Crystal	Space group	Functional	Remark	Result
YNbO4	C2/m	HISS	doubtful	mh* (harmonic average over directions) 7.458 m_e
tetragonal MgHgSi2Sb4	I-4, No. 82	LDA	-	mh* (harmonic average over directions) 0.089 m_e
monoclinic KNaLi2Be4Sb3P	Cm, No. 8	GGA-PBEsol	-	mh* (harmonic average over directions) 0.291 m_e; Voigt–Reuss–Hill shear modulus 23.25 GPa; Young's modulus (Voigt–Reuss–Hill average) 57.36 GPa; frequency of the highest optical mode at Γ in the computed cell 556.1 cm⁻¹; νH 0.234; speed of sound (longitudinal, polycrystalline) 4.274 km s⁻¹
rhombohedral Li2TlSbBr6	R-3, No. 148	optB88-vdW	-	mh* (harmonic average over directions) 0.653 m_e; Voigt–Reuss–Hill shear modulus 7.28 GPa; Young's modulus (Voigt–Reuss–Hill average) 18.79 GPa; c11 31.08 GPa; c12 10.61 GPa
trigonal yttrium silver sulfide (YAgS2)	P3m1, No. 156	GGA-PBEsol	-	mh* (harmonic average over directions) 0.558 m_e; Voigt–Reuss–Hill shear modulus 19.17 GPa; Young's modulus (Voigt–Reuss–Hill average) 52.86 GPa; c11 116.8 GPa; c12 53.05 GPa
monoclinic Na2Be2AsP	C2/m, No. 12	LDA	-	mh* (harmonic average over directions) 0.371 m_e; ΔH_mix relative to NaBeP (P63/mmc) and NaBeAs (P63/mmc) 2.531 meV per atom
Ca2TiGeO6	Fm-3m	r²SCAN	doubtful	mh* (harmonic average over directions) 1.086 m_e
tetragonal magnesium cadmium zinc selenide (MgCd2ZnSe4)	P-42m, No. 111	GGA-PBEsol	-	mh* (harmonic average over directions) 0.251 m_e; Voigt–Reuss–Hill shear modulus 17.62 GPa; Young's modulus (Voigt–Reuss–Hill average) 47.63 GPa; c11 68.30 GPa; c12 46.53 GPa
tetragonal InAl2PAs2	I-4m2, No. 119	GGA-PBEsol	-	mh* (harmonic average over directions) 0.202 m_e; Voigt–Reuss–Hill shear modulus 35.75 GPa; Young's modulus (Voigt–Reuss–Hill average) 91.82 GPa; c11 127.6 GPa; c12 32.33 GPa
orthorhombic cadmium zirconate (CdZrO3)	Pnma, No. 62	GGA-PBEsol	doubtful	mh* (harmonic average over directions) 4.341 m_e
tetragonal sodium aluminum gallium telluride (Na2AlGaTe4)	I-42m, No. 121	r2SCAN+D3(BJ)-ATM	-	mh* (harmonic average over directions) 0.497 m_e
tetragonal AgGaGeSe4	I-4, No. 82	SG4	-	mh* (harmonic average over directions) 1.117 m_e
monoclinic scandium orthotantalate (ScTaO4)	P21/c, No. 14	GGA-PBEsol	-	mh* (harmonic average over directions) 2.722 m_e; Voigt–Reuss–Hill shear modulus 101.3 GPa; Young's modulus (Voigt–Reuss–Hill average) 261.3 GPa; νH 0.290; speed of sound (longitudinal, polycrystalline) 7.094 km s⁻¹; polycrystalline transverse sound velocity 3.857 km s⁻¹
hexagonal caesium dichlorobromide (CsBrCl2)	P63/mmc, No. 194	GGA-PBEsol	doubtful	mh* (harmonic average over directions) 2.119 m_e
rhombohedral barium palladium hydride (BaPdH2)	R-3m, No. 166	r²SCAN	-	mh* (harmonic average over directions) 0.453 m_e
cubic barium lutetium oxide (BaLu2O4)	Fd-3m, No. 227	r2SCAN+D3(BJ)-ATM	-	mh* (harmonic average over directions) 1.437 m_e
triclinic GaB4As3PSb	P1, No. 1	r²SCAN	-	mh* (harmonic average over directions) 0.219 m_e; frequency of the highest optical mode at Γ in the computed cell 692.1 cm⁻¹; ΔH_mix relative to GaB4P4Sb (I-4) and GaB4As4Sb (I-4) 1.764 meV per atom
orthorhombic cadmium magnesium oxide (CdMg3O4)	Cmmm, No. 65	LDA	doubtful	mh* (harmonic average over directions) 1.289 m_e
HfNb3O6	R-3	GGA-PBEsol	-	mh* (harmonic average over directions) 2.611 m_e; Voigt–Reuss–Hill shear modulus 66.72 GPa; Young's modulus (Voigt–Reuss–Hill average) 173.8 GPa; c11 234.2 GPa; c12 108.2 GPa
orthorhombic Cu2SiTe3	Cmc21, No. 36	r²SCAN	-	mh* (harmonic average over directions) 0.250 m_e; Voigt–Reuss–Hill shear modulus 28.42 GPa; Young's modulus (Voigt–Reuss–Hill average) 73.26 GPa; νH 0.289; speed of sound (longitudinal, polycrystalline) 4.089 km s⁻¹
monoclinic lutetium yttrium oxide (LuYO3)	P2/m, No. 10	LDA	-	mh* (harmonic average over directions) 0.888 m_e
monoclinic Cs5F4I	C2/m, No. 12	GGA-PBEsol	doubtful	mh* (harmonic average over directions) 1.290 m_e
monoclinic bismuth orthoniobate (BiNbO4)	C2/c, No. 15	GGA-PBEsol	-	mh* (harmonic average over directions) 0.690 m_e; Voigt–Reuss–Hill shear modulus 55.83 GPa; Young's modulus (Voigt–Reuss–Hill average) 148.4 GPa; νH 0.329; speed of sound (longitudinal, polycrystalline) 5.307 km s⁻¹
Ga2MoWO8F2	P-4m2	r²SCAN	-	mh* (harmonic average over directions) 2.256 m_e; frequency of the highest optical mode at Γ in the computed cell 1025 cm⁻¹
monoclinic NiC2N2Se2	C2/m, No. 12	LDA+U	-	mh* (harmonic average over directions) 0.637 m_e; largest on-site spin moment 1.502 μ_B
orthorhombic rubidium calcium tantalum oxide (RbCa2TaO5)	Immm, No. 71	HSE	doubtful	mh* (harmonic average over directions) 2.056 m_e
cubic lithium tantalum selenide (Li3TaSe4)	P-43m, No. 215	LDA	-	mh* (harmonic average over directions) 1.560 m_e
orthorhombic Ga5BP6	Pmm2, No. 25	r²SCAN	-	mh* (harmonic average over directions) 0.237 m_e
cubic LiZrPdGa intermetallic	F-43m, No. 216	WC	-	mh* (harmonic average over directions) 0.723 m_e
rhombohedral tungsten molybdenum oxide (WMoO6)	R3m, No. 160	N12	doubtful	mh* (harmonic average over directions) 1.844 m_e
monoclinic MgThI4Br2	C2/m, No. 12	r2SCAN+rVV10	-	mh* (harmonic average over directions) 1.668 m_e
HfZr3Cl8	R3m	r2SCAN+rVV10	-	mh* (harmonic average over directions) 0.628 m_e